Computed values

[GGA-PBEsol] Nb₂ScYGe₂ (No. 99): DOS within ~0.2 eV of EF = 1.048 states/eV per atom, ħω_p (directional average) = 3.276 eV, Drude plasma frequency for light polarized in the basal plane = 3.202 eV, Drude plasma frequency for light polarized along c = 3.419 eV, mean ρ0 × λ over crystal directions = 11.98 10⁻¹⁶ Ω m², bulk resistivity × MFP, basal plane = 12.93 10⁻¹⁶ Ω m²